Calculated properties

Calculations on monoclinic ordered Ge₀.₄Si₀.₆(110) surface in C2/c, monoclinic (14.0 Å film with H-terminated surfaces) with DFT (LDA) yield an ionization energy of 4.7 eV. With DFT (PBEsol), we obtain for a K_Bi center (site 2 of 2) in triclinic bismuth orthotantalate (substituted fraction x = 1/4) a substitution energy of 1.7 eV.